Calculated properties

formula & symmetry & theory & result \\
\hline
Ag6SiO4(SeO4) & I41/amd & r2SCAN meta-GGA & root-mean-square displacement of Ag along one axis at 0 K 0.045 angstrom; root-mean-square displacement of Si along one axis at 0 K 0.044 angstrom; root-mean-square displacement of Se along one axis at 0 K 0.038 angstrom; root-mean-square displacement of O along one axis at 0 K 0.063 angstrom \\
GdPdP & P63/mmc & r2SCAN meta-GGA & root-mean-square displacement of Gd along one axis at 0 K 0.035 angstrom; root-mean-square displacement of Pd along one axis at 0 K 0.039 angstrom; root-mean-square displacement of P along one axis at 0 K 0.052 angstrom \\
LaAgOSe & P4/nmm & r2SCAN meta-GGA & root-mean-square displacement of Ag along one axis at 0 K 0.050 angstrom; root-mean-square displacement of La along one axis at 0 K 0.034 angstrom; root-mean-square displacement of O along one axis at 0 K 0.057 angstrom; root-mean-square displacement of Se along one axis at 0 K 0.044 angstrom \\
SrCaSn & Pnma & r2SCAN meta-GGA & root-mean-square displacement of Sr along one axis at 0 K 0.049 angstrom; root-mean-square displacement of Ca along one axis at 0 K 0.055 angstrom; root-mean-square displacement of Sn along one axis at 0 K 0.042 angstrom \\
AlB2-type hafnium diboride & - & r2SCAN meta-GGA & root-mean-square displacement of Hf along one axis at 0 K 0.024 angstrom; root-mean-square displacement of B along one axis at 0 K 0.051 angstrom \\
La2AgS4 & P21/c & r2SCAN meta-GGA & root-mean-square displacement of Ag along one axis at 0 K 0.052 angstrom; root-mean-square displacement of La along one axis at 0 K 0.038 angstrom; root-mean-square displacement of S along one axis at 0 K 0.055 angstrom \\
Mg2NiO3 & P-3m1 & r2SCAN+U & root-mean-square displacement of Mg along one axis at 0 K 0.047 angstrom; root-mean-square displacement of Ni along one axis at 0 K 0.037 angstrom; root-mean-square displacement of O along one axis at 0 K 0.051 angstrom \\
titanium(III) sulfate (Ti2(SO4)3) & P-1 & r2SCAN+U & root-mean-square displacement of Ti along one axis at 0 K 0.042 angstrom; root-mean-square displacement of S along one axis at 0 K 0.042 angstrom; root-mean-square displacement of O along one axis at 0 K 0.065 angstrom \\
SrFe3(P2O7)2 & P21/c & r2SCAN+U & root-mean-square displacement of Sr along one axis at 0 K 0.043 angstrom; root-mean-square displacement of Fe along one axis at 0 K 0.043 angstrom; root-mean-square displacement of P along one axis at 0 K 0.040 angstrom; root-mean-square displacement of O along one axis at 0 K 0.057 angstrom \\
K2Pt(CN)6 & P-31m & r2SCAN meta-GGA & root-mean-square displacement of K along one axis at 0 K 0.070 angstrom; root-mean-square displacement of Pt along one axis at 0 K 0.041 angstrom; root-mean-square displacement of C along one axis at 0 K 0.072 angstrom; root-mean-square displacement of N along one axis at 0 K 0.091 angstrom \\
YCu2Ge2 & I4/mmm & r2SCAN meta-GGA & root-mean-square displacement of Y along one axis at 0 K 0.040 angstrom; root-mean-square displacement of Cu along one axis at 0 K 0.047 angstrom; root-mean-square displacement of Ge along one axis at 0 K 0.040 angstrom \\
barium zinc pyrophosphate (BaZnP2O7) & P-1 & r2SCAN meta-GGA & root-mean-square displacement of Ba along one axis at 0 K 0.038 angstrom; root-mean-square displacement of Zn along one axis at 0 K 0.045 angstrom; root-mean-square displacement of P along one axis at 0 K 0.042 angstrom; root-mean-square displacement of O along one axis at 0 K 0.060 angstrom \\
LaMn3Cr4O12 & Im-3 & r2SCAN+U & root-mean-square displacement of La along one axis at 0 K 0.031 angstrom; root-mean-square displacement of Mn along one axis at 0 K 0.040 angstrom; root-mean-square displacement of Cr along one axis at 0 K 0.034 angstrom; root-mean-square displacement of O along one axis at 0 K 0.052 angstrom \\
Mn3Ni5 & Cmmm & r2SCAN meta-GGA & root-mean-square displacement of Mn along one axis at 0 K 0.040 angstrom; root-mean-square displacement of Ni along one axis at 0 K 0.039 angstrom \\
Sn3GeTe4 & R3m & r2SCAN+rVV10 & root-mean-square displacement of Sn along one axis at 0 K 0.046 angstrom; root-mean-square displacement of Ge along one axis at 0 K 0.052 angstrom; root-mean-square displacement of Te along one axis at 0 K 0.042 angstrom \\
wurtzite-derived Zn2PN3 & - & r2SCAN meta-GGA & root-mean-square displacement of Zn along one axis at 0 K 0.040 angstrom; root-mean-square displacement of P along one axis at 0 K 0.036 angstrom; root-mean-square displacement of N along one axis at 0 K 0.049 angstrom \\
DyAl3(BO3)4 & R32 & r2SCAN meta-GGA & root-mean-square displacement of Dy along one axis at 0 K 0.032 angstrom; root-mean-square displacement of Al along one axis at 0 K 0.042 angstrom; root-mean-square displacement of B along one axis at 0 K 0.049 angstrom; root-mean-square displacement of O along one axis at 0 K 0.052 angstrom \\
C15 HfCr2 & - & r2SCAN meta-GGA & root-mean-square displacement of Hf along one axis at 0 K 0.030 angstrom; root-mean-square displacement of Cr along one axis at 0 K 0.041 angstrom \\
Cu2SiS3 & Cmc21 & r2SCAN meta-GGA & root-mean-square displacement of Cu along one axis at 0 K 0.052 angstrom; root-mean-square displacement of Si along one axis at 0 K 0.048 angstrom; root-mean-square displacement of S along one axis at 0 K 0.049 angstrom \\
Rb2Al2Sb3 & C2/m & r2SCAN+rVV10 & root-mean-square displacement of Rb along one axis at 0 K 0.055 angstrom; root-mean-square displacement of Al along one axis at 0 K 0.058 angstrom; root-mean-square displacement of Sb along one axis at 0 K 0.044 angstrom \\
LuCu2O4 & C2/c & r2SCAN meta-GGA & root-mean-square displacement of Lu along one axis at 0 K 0.029 angstrom; root-mean-square displacement of Cu along one axis at 0 K 0.037 angstrom; root-mean-square displacement of O along one axis at 0 K 0.052 angstrom \\
Rb3NpO4(OH)2·3H2O & C2/c & r2SCAN meta-GGA & root-mean-square displacement of Rb along one axis at 0 K 0.055 angstrom; root-mean-square displacement of Np along one axis at 0 K 0.034 angstrom; root-mean-square displacement of O along one axis at 0 K 0.076 angstrom; root-mean-square displacement of H along one axis at 0 K 0.135 angstrom \\
inverse Heusler Fe2NiSi & - & r2SCAN meta-GGA & root-mean-square displacement of Fe along one axis at 0 K 0.038 angstrom; root-mean-square displacement of Ni along one axis at 0 K 0.040 angstrom; root-mean-square displacement of Si along one axis at 0 K 0.047 angstrom \\
Ni2SeS & Cmm2 & r2SCAN meta-GGA & root-mean-square displacement of Ni along one axis at 0 K 0.047 angstrom; root-mean-square displacement of Se along one axis at 0 K 0.044 angstrom; root-mean-square displacement of S along one axis at 0 K 0.052 angstrom \\
RbCuHfSe2S & Cmcm & r2SCAN meta-GGA & root-mean-square displacement of Rb along one axis at 0 K 0.053 angstrom; root-mean-square displacement of Cu along one axis at 0 K 0.052 angstrom; root-mean-square displacement of Hf along one axis at 0 K 0.036 angstrom; root-mean-square displacement of Se along one axis at 0 K 0.042 angstrom; root-mean-square displacement of S along one axis at 0 K 0.050 angstrom \\
TlAcI & R-3m & r2SCAN+rVV10 & root-mean-square displacement of Tl along one axis at 0 K 0.036 angstrom; root-mean-square displacement of Ac along one axis at 0 K 0.035 angstrom; root-mean-square displacement of I along one axis at 0 K 0.047 angstrom \\
CaAgF4 & I4/mcm & r2SCAN meta-GGA & root-mean-square displacement of Ag along one axis at 0 K 0.038 angstrom; root-mean-square displacement of Ca along one axis at 0 K 0.047 angstrom; root-mean-square displacement of F along one axis at 0 K 0.064 angstrom \\
ZnTeO4 & P2/c & r2SCAN meta-GGA & root-mean-square displacement of Zn along one axis at 0 K 0.043 angstrom; root-mean-square displacement of Te along one axis at 0 K 0.028 angstrom; root-mean-square displacement of O along one axis at 0 K 0.054 angstrom \\
cobalt metastannate (CoSnO3) & R-3 & r2SCAN+U & root-mean-square displacement of Co along one axis at 0 K 0.040 angstrom; root-mean-square displacement of Sn along one axis at 0 K 0.030 angstrom; root-mean-square displacement of O along one axis at 0 K 0.053 angstrom \\
CuAlCl4 & Pna21 & r2SCAN+rVV10 & root-mean-square displacement of Cu along one axis at 0 K 0.064 angstrom; root-mean-square displacement of Al along one axis at 0 K 0.057 angstrom; root-mean-square displacement of Cl along one axis at 0 K 0.065 angstrom \\
MgCd3Te4 & P-43m & r2SCAN+rVV10 & root-mean-square displacement of Mg along one axis at 0 K 0.064 angstrom; root-mean-square displacement of Cd along one axis at 0 K 0.049 angstrom; root-mean-square displacement of Te along one axis at 0 K 0.043 angstrom \\
Sr2CrO4Cl & Pbcm & r2SCAN+U & root-mean-square displacement of Sr along one axis at 0 K 0.042 angstrom; root-mean-square displacement of Cr along one axis at 0 K 0.039 angstrom; root-mean-square displacement of Cl along one axis at 0 K 0.064 angstrom; root-mean-square displacement of O along one axis at 0 K 0.061 angstrom \\